Simulation summary

With LAK on r2SCAN geometries, we obtain for an O atom (bonded to 1 In, 1 Ga and 1 Zn; 3.09 Å from the defect) at interstitial H (charge +1; as a hydroxyl; nearest metals Zn at 2.3 Å, In at 2.5 Å, In at 2.6 Å, Ga at 2.8 Å and Zn at 3.0 Å) in a-InGaZnO$_{4}$ (remark: such values missed their lab check; a learned potential made the glass) an electric quadrupole coupling constant C_Q of the O-17 nucleus of 4.86 MHz.